Computed values

formula	space group	case	functional	remark	result
interstitial H near the interface of SiO2 on 4H-SiC(11-20)	-	1.5 Å into the 4H-SiC from interface 1, bonded to 1 C + 1 Si at charge +1, bonded to 2 Si at charge -1	HISS	one site in one model; the same calculation in HSE06 missed its lab check	+1/-1 CTL referenced to the 4H-SiC VBM 2.36 eV
HF-exposed hydroxylated m-ZrO2(001) (starting surface 7.5 bridging OH/nm², HF uptake 0.9 per nm²)	-	lateral cell area of 1.07 nm²	r2SCAN+rVV10	from a provisional projection	average H–O ICOHP of added H bonded to 1 O -9.28 eV; mean hydrogen–oxygen bond order (ICOBI) for added hydrogen bound to 1 O 0.78
ordered PbZr0.5Ti0.5O3	R3m	Gd replacing Pb (Gd_Pb), at the 3a Wyckoff position with 9 O nearest neighbours, average distance 2.77 Å	r2SCAN with HSE06 band edges	a further charge may be stable; this method missed its lab check	stable dopant charge state q (the only one) 1 e
amorphous multicomponent oxide with In, Ga and Zn cations in a mole ratio of 1:3:6	-	Ga atom (bonded to 4 O; 3.60 Å from the defect) at an O vacancy with one H 2.3 Å away (charge -1; as H on metal; the missing O was bonded to 1 Ga and 3 Zn; the metals nearest to the vacant site are Ga at 1.5 Å, Zn at 1.7 Å, Zn at 1.7 Å, Zn at 2.6 Å and In at 3.4 Å)	LAK on r2SCAN geometries	such values missed their lab check; a learned potential made the glass; metals trap two of the electrons, and in HSE06 such forms are almost never as stable as charge +1	⁷¹Ga NMR quadrupolar coupling parameter C_Q -11.8 MHz
ALD surface step H2* + Cl* → HCl* + H* on Ir(111) with 7.8 nm⁻² of preadsorbed Cl	-	simulation cell of 1.03 nm² in the surface plane	RPBE//rev-vdW-DF2	the layer rearranges into a higher form than its reference, and a lower one may exist; the search may have missed a lower arrangement of the layer	activation energy relative to the separately adsorbed reactants 0.39 eV; Ea of the reverse step, with the products adsorbed apart as the reference 1.08 eV
the gas-phase addition CrO2Cl2 + SiH2Cl2 → CrO(SiH2ClO)Cl3	-	-	PBE0-D3(BJ)//ωB97X-D3(BJ)	not checked against measurements	enthalpy of reaction at 298 K 67.4 kJ mol⁻¹
amorphous SiO2 with 1.4 free OH per nm²	-	ligand transfer O* + BBr3 → O-BBr2* + Br*, which hands Br to a top Si atom (originally bonded to 4 O), 1.45 nm² cell	r2SCAN+rVV10	not checked against measurements; one patch of a glass that a learned potential made; the site is in a strained three-membered ring; the surface is metastable, as it has a lower form	activation energy from the adsorbed state 0.29 eV; saddle-point energy relative to the separated reactants -0.23 eV; reverse reaction barrier 1.75 eV; overall energy barrier (largest energy rise from any state to any later state) 0.29 eV
monolayer HfOF2 in the NbOI2 structure	-	lowest form kept from a search in a 1×1 cell, on the polar form's lattice, space group Pmma	r2SCAN+rVV10	not checked against measurements; it has no polar well; only roughly relaxed, and may have returned to the polar or another known form	E_tot − E_tot(polar) -249.00 meV per 8-atom cell; magnitude of the vacuum-level offset between its two sides 0.00 V; vertical distance between the topmost and bottommost atoms 2.40 Å
Pca2₁ ZrO2 with Ca on 6.25% and Mo on 6.25% of the cation sites	-	cell and ions relaxed to zero stress, single Zr28Ca2Mo2O64 SQS cell	DFT (r2SCAN)	not checked against measurements; uncertain, as one strain is very soft	bulk modulus K (VRH) 157 GPa; Hill average of the shear modulus, μH 91 GPa
β-Si3N4(0001) with 6.0 OH and 6.0 NH per nm²	-	etch step (*N)2(*NH)Si(OH) + HF(g) + NH3(g) → (*N)(*NH)SiF(OH) + *NH + NH3(g) (HF breaking the Si-N back bond (to *N), with NH3 as the proton's relay), 1.50 nm² cell	HSE06-D3(BJ)//r2SCAN+rVV10	r2SCAN+rVV10 missed its lab check on barriers; a higher saddle may lie on the way; the saddle covers only a later part of the step; the surface is metastable, as it has a lower form	saddle-point energy relative to the separated-reactant asymptote 0.14 eV
rutile GeO2	P4_2/mnm	Fe replacing Ge (Fe_Ge), charge 0, spin 1, about D2h symmetry, nucleus: Ge with 6 O at 1.87 to 1.91 Å, 2.86 Å from the atom with the most spin, mean of 2 alike	hybrid DFT (HSE06)	the isotropic part lacks core polarization	germanium-73 hyperfine tensor eigenvalue closest to zero 1.01 MHz; ⁷³Ge principal hyperfine coupling constant of intermediate magnitude 1.28 MHz; principal ⁷³Ge HFCC of greatest magnitude 1.40 MHz
dissociation of adsorbed Rh(CH2CHCH2)(CO)2 into adsorbed Rh(CH2CHCH2)(CO) and CO on the Al/Rh-terminated RhAl(110) surface bearing 4.0 C2H5 per nm²	-	simulation cell of 1.01 nm² in the surface plane	harmonic transition-state theory on optB88-vdW//rev-vdW-DF2	the same calculation in rev-vdW-DF2 missed its lab check on clean surfaces' barriers; may be too fast, as any rise to the separated fragments isn't counted	log10 of the reactive sticking probability at 300 °C, assuming no blocking by the layer 0.0
clean hexagonal La2O3(0001) slab	-	ordered monolayer of the carboxylic acid C9H18O2 (R-COOH → RCOO* + H*, R = octyl, H* on a surface anion), grafting density 3.74 molecules/nm², 2 per simulation cell	BEEF-vdW on rev-vdW-DF2 geometries	this kind of calculation missed its lab check; such changes were mostly too negative; includes a rearrangement of the surface	change in work function after coating, taken as the vacuum-level step with band bending neglected -0.84 eV
N2H4* → NH2NH* + H* on Ru(0001) already carrying 2.0 × 10¹⁴ CH2CHCHCH2/cm²	-	cell cross-section 1.02 nm^2	r2SCAN+rVV10//rev-vdW-DF2	the same calculation in rev-vdW-DF2 missed its lab check on clean surfaces' barriers; any barrier to entering the layer is left out	transition-state energy relative to the gas-phase reactant -0.51 eV
ninth transition state in the aqueous cleavage of the Si-N bond of Si(NH2)3-N(SiH3)2 (a cluster model of silicon nitride) by HF with H3PO4	-	3 further explicit waters, etchant at 1 mol/L, its parts already together, associative path; at this point: H transfer	ωB97M-V/SMD//B3LYP-D4	-	WBI of the Si–N bond to the leaving group 0.54; q_IAO(central Si) 1.76 e; leaving N atom charge (IAO) -1.20 e
dissociation of adsorbed Ni(CH2CHCH2)2 into adsorbed Ni(CH2CHCH2) and CH2CHCH2 on the Ni/Si-terminated NiSi(111) surface bearing 5.2 CH3 per nm²	-	simulation cell of 1.16 nm² in the surface plane	harmonic transition-state theory on RPBE//rev-vdW-DF2	the saddle has no imaginary mode on a rigid slab; the surface itself rearranges; the layer rearranges into a higher form than its reference, and a lower one may exist; getting through the layer probably has a higher barrier; the saddle is mainly another motion than the bond's breaking; may be too fast, as any rise to the separated fragments isn't counted	log10 of the reactive sticking probability at 300 °C, assuming no blocking by the layer -29.0
[Ba(C2H6O7P2)(H2O)7] in aqueous solution	-	tricapped trigonal prismatic, singlet, ligand bound by 2 phosphoryl O, protonated at alcohol O and phosphoryl O ×2; ligand, in any protonation state: 1-hydroxyethane-1,1-diphosphonate	B3LYP-D4/C-PCM with 12 explicit outer waters	-	Ba–O(ligand phosphoryl) bond distance (mean) 2.756 Å; average Ba–O distance to the coordinated water molecules 2.919 Å; count of donated hydrogen bonds to outer-sphere water 10; number of H-bonds accepted by the solute from the outer waters 10
amorphous indium gallium oxide with an atomic In:Ga ratio of 1:1	-	O atom (of a hydroxyl; neighbours Ga at 2.06 Å (which has 5 O), In at 2.24 Å (4 O), In at 2.30 Å (5 O); H at 0.977 Å; 0.98 Å from the defect) at interstitial H (charge -1; as a hydroxyl; nearest metals Ga at 2.6 Å, In at 2.7 Å, In at 2.9 Å, In at 2.9 Å and Ga at 2.9 Å)	LAK ΔSCF on r2SCAN geometries	a learned potential made the glass; metals trap two of the electrons, and in HSE06 such forms are almost never as stable as charge +1; without the cell's charged background, about 0.2 eV higher per unit of positive charge	O 1s XPS binding energy shift vs. the mean over O atoms in the defect-free film 1.32 eV
surface reaction Ti(CH3)Cl3_ads + Al_ads → Ti(CH3)Cl2_ads + AlCl_ads on Al-terminated Al3Ti(110)	-	-	harmonic transition-state theory on RPBE//rev-vdW-DF2	-	log10(kf/s⁻¹) at 200 °C, per site at unit coverages 4.9; log10(kf/s⁻¹) at 300 °C, per site at unit coverages 6.4; log10(kf/s⁻¹) at 400 °C, per site at unit coverages 7.4; log10 of the backward rate constant in site⁻¹ s⁻¹ at 300 °C and unit coverages 4.4
H interstitial near where Al2SiO5 meets the (0001) face of GaN	-	a-Al2SiO5 on N-face GaN(000-1), interface 2, 3.3 Å into the a-Al2SiO5, 1 O neighbours for q = +1, 2 Al for q = -1	HISS	one site in one model; a metastable level in HSE06; includes a wider rearrangement of the stack; not converged with the cell's size; the same calculation in HSE06 missed its lab check	Fermi level position above the GaN VBM where the stable charge state changes between 0 and -1 1.09 eV
clean rutile SnO2(110)	-	ordered monolayer of the carboxylic acid C9H18O2 (R-COOH → RCOO* + H*, R = octyl, H* on a surface anion), grafting density 4.66 molecules/nm², 2 per simulation cell	r2SCAN+rVV10 on rev-vdW-DF2 geometries	not checked against measurements; sensitive to the slab's thickness; not every molecule is bonded to the surface; protons moved, so the layer isn't quite the equation's product	energy of reaction per attached molecule starting from the unfunctionalised substrate and the gas (negative if downhill) -2.65 eV
amorphous gallium zinc oxide with an atomic Ga:Zn ratio of 1:2	-	O atom (bonded to 1 Ga and 2 Zn at 1.80 to 1.91 Å), no defects, quench #5	LAK on r2SCAN geometries	such values missed their lab check; a learned potential made the glass; the sign means little, as η is near 1	C_Q (e²qQ/h) of ¹⁷O 4.86 MHz
amorphous In-Ga-Zn oxide (In:Ga:Zn = 2:1:3)	-	O atom (bonded to 1 In and 2 Ga; 3.71 Å from the defect) at an O vacancy holding one H (charge +1; as H on metal; the missing O was bonded to 2 In and 1 Ga; nearest metals In at 2.1 Å, In at 2.3 Å, Ga at 2.7 Å, Zn at 3.0 Å and Ga at 3.2 Å)	DFT (r2SCAN)	not checked against measurements; a learned potential made the glass; includes a lasting rearrangement of the glass; without the cell's charged background, about 0.2 eV higher per unit of positive charge; with the core hole its sign may differ	O 1s BE shift (initial state only) vs. mean O BE of the defect-free film 0.05 eV; initial-state oxygen 1s core-electron binding energy minus that of the same atom without the defect -0.01 eV
a single Zn adatom at a close-packed step of W(110)	-	-	RPBE	the same calculation in r2SCAN+rVV10 missed its lab check on metal adatoms	adatom adsorption energy at the lower step edge, referenced to the isolated atom (negative if bound) -1.567 eV
gaseous TeHEt	-	name: ethylhydridotellurium	binary-encounter-Bethe (BEB) theory on G0W0 levels//ωB97X-D3(BJ)	not checked against measurements	total electron-impact ionization cross section at 70 eV 12.2 Å²; total electron-impact ionization cross section at 100 eV 11.3 Å²; total electron-impact ionization cross section at 200 eV 8.45 Å²; total electron-impact ionization cross section at 500 eV 4.73 Å²; total electron-impact ionization cross section at 1000 eV 2.81 Å²
H-covered (110) surface of diamond	-	reaction SiH3(g) + H* → SiH4(g) (abstraction by a radical) at a surface C atom, 1.07 nm² slab cell	transition-state theory on rev-vdW-DF2//r2SCAN+rVV10	r2SCAN+rVV10 missed its lab check on barriers	log₁₀ of the rate of crossing the barrier from the gas, per free site, in s⁻¹, at p = 1 Torr and T = 700 °C 3.3; log₁₀ of the rate of crossing the barrier from the gas, per free site, in s⁻¹, at p = 1 Torr and T = 900 °C 3.6; log₁₀ of the rate of crossing the barrier from the gas, per free site, in s⁻¹, at p = 1 Torr and T = 1100 °C 3.8
In-site-doped In2O3 (Ia-3) with [Ta]/([Ta] + [In]) = 1.56% (4.8×10²⁰ cm⁻³)	-	periodic supercell, dopant charge state q = 0, site next to 6 O, undoped r2SCAN cell parameters, site point group 2, SOC not included	TASK on r2SCAN geometries	not checked against measurements; another form is close in energy, and other methods may prefer it	band velocity at EF normalised to the undoped value after correction for band folding by the dopant array 0.99; Fermi-surface spectral weight of the unfolded band 98 %; tantalum admixture in the band at the Fermi energy 0.5 %; band weight on replaced host atom (undoped, at FS) 0.9 %
near-interface V_O, amorphous SiO2 on 1L MoS2	-	2-coordinated site (all Si) in amorphous SiO2, 7.5 Å away from interface 1	HSE06+D3(BJ)	one site in one model	total spin moment in charge state +2 0.00 μB; shortest distance between Si atoms on opposite sides of the vacancy, charge state +2 4.45 Å
gaseous Y(OH)(OEt)2	-	name: diethoxo(hydroxo)yttrium	binary-encounter-Bethe (BEB) theory on Hartree-Fock orbitals with an ωB97M-V threshold	not checked against measurements	maximum total electron-impact ionization cross section 20.1 Å²; position of the maximum in the electron ionisation cross-section 82 eV
3C-SiC	-	O–C complex (O_C–C_Si), 3C polytype, charge +1, spin 1/2, about C3v symmetry, nucleus: C with 4 Si at 1.88 to 1.89 Å, 4.4 Å from the atom with the most spin, mean of 3 alike	r2SCAN on HSE06 geometries	in a test radical the isotropic part was over 25% off the all-electron value	isotropic ¹³C hyperfine coupling constant 24.2 MHz; anisotropic ¹³C HFC A_aniso (A∥ = A_iso + 2A_aniso) 0.98 MHz
Ni2Si	Pnma	Ta in an interstitial position (Ta_i)	DFT (r2SCAN)	not checked against measurements; the whole cell distorts, so it may depend on the cell's size; it pushes an atom of Ni off its site	Ta defect formation energy (reference: elemental bulk Ta) 3.80 eV
bare TiN(100)	-	ordered monolayer of the phosphonic acid C7H9O3P (R-PO(OH)2 → RPO3H* + ½ H2, R = benzyl), 3.2 molecules per nm², 2 per cell	rev-vdW-DF2	this kind of calculation missed its lab check; such tilts were far too large	average inclination of the tails to the substrate normal 49.5 degrees